the gas-phase dissociative electron attachment e⁻ + AlCl3(NH3) → AlCl3⁻ + NH3
functional: CCSD(T)//ωB97X-D3(BJ)
remark: not checked against measurements
thermodynamic threshold (T = 0 K): 0.25 eV

the gas-phase dissociative ionization e⁻ + CFBrI → CBrI⁺ + F + 2 e⁻
functional: r²SCAN-D4//ωB97X-D3(BJ)
remark: not checked against measurements
thermodynamic threshold (T = 0 K): 12.69 eV

capture of a free electron by vapor-phase Y(SH)₃ with dissociation to Y(SH)₂⁻ + SH
functional: r²SCAN-D4//ωB97X-D3(BJ)
remark: not checked against measurements
thermodynamic threshold (T = 0 K): 2.86 eV

H⁻ production by DEA to gas-phase HfH₂Cl with HfHCl as the neutral fragment
functional: CCSD(T)//ωB97X-D3(BJ)
remark: not checked against measurements
thermodynamic threshold (T = 0 K): 2.37 eV

gas-phase dissociative electron attachment e⁻ + RuMeF3 → RuF3⁻ + CH3
functional: r²SCAN-D4//ωB97X-D3(BJ)
remark: not checked against measurements; a ground state's spin is unsure
thermodynamic threshold (T = 0 K): -0.53 eV

gas-phase ion-pair formation e⁻ + WF6(PMe3) → WF6⁻ + PMe3⁺ + e⁻
functional: PBE0-D3(BJ)//ωB97X-D3(BJ)
remark: not checked against measurements
thermodynamic threshold (T = 0 K): 5.29 eV

the gas-phase ion-pair formation e⁻ + Fe(allyl)2 → Fe(allyl)⁺ + allyl⁻ + e⁻
functional: r²SCAN-D4//ωB97X-D3(BJ)
remark: not checked against measurements; a ground state's spin is unsure
thermodynamic threshold (T = 0 K): 9.63 eV

electron-induced ion-pair dissociation of gaseous HfCl₄(OH₂) into H₂O⁺ and HfCl₄⁻
functional: r²SCAN-D4//ωB97X-D3(BJ)
remark: not checked against measurements
thermodynamic threshold (T = 0 K): 11.85 eV

electron-induced ion-pair dissociation of gaseous NbF₅(PH₃) into PH₃⁺ and NbF₅⁻
functional: PBE0-D3(BJ)//ωB97X-D3(BJ)
remark: not checked against measurements
thermodynamic threshold (T = 0 K): 8.41 eV

gas-phase electron-impact dissociative ionization TiCl₃(O₂CH) + e⁻ → O₂CH⁺ (rearranged) + TiCl₃ + 2e⁻
functional: ωB97M-V//ωB97X-D3(BJ)
remark: not checked against measurements
thermodynamic threshold (T = 0 K): 11.26 eV

gas-phase dissociative electron attachment e⁻ + IrMe(CO)2 → IrMe(CO)⁻ + CO
functional: B2GP-PLYP-D3(BJ)//ωB97X-D3(BJ)
remark: not checked against measurements
thermodynamic threshold (T = 0 K): -0.08 eV

gas-phase dissociative ionization e⁻ + BCl2(dmp) → BCl(dmp) + Cl⁺ + 2 e⁻, dmp: 3-dimethylaminopropyl
functional: B2GP-PLYP-D3(BJ)//ωB97X-D3(BJ)
remark: not checked against measurements
thermodynamic threshold (T = 0 K): 17.91 eV

gas-phase ion-pair formation e⁻ + SiH3(OEt) → SiH3⁻ + OEt⁺ (rearranged) + e⁻
functional: ωB97M-V//ωB97X-D3(BJ)
remark: not checked against measurements
thermodynamic threshold (T = 0 K): 9.50 eV

gas-phase dissociative electron attachment e⁻ + ZrCl2(NEt2) → ZrCl2 + NEt2⁻
functional: ωB97M-V//ωB97X-D3(BJ)
remark: not checked against measurements
thermodynamic threshold (T = 0 K): 3.42 eV

gas-phase ion-pair formation e⁻ + AlMe(OSiH3) → AlMe⁺ + SiH3O⁻ + e⁻
functional: CCSD(T)//ωB97X-D3(BJ)
remark: not checked against measurements
thermodynamic threshold (T = 0 K): 8.88 eV

I⁻ production by DEA to gas-phase CoI₂ with CoI as the neutral fragment
functional: r²SCAN-D4//ωB97X-D3(BJ)
remark: not checked against measurements
thermodynamic threshold (T = 0 K): 0.10 eV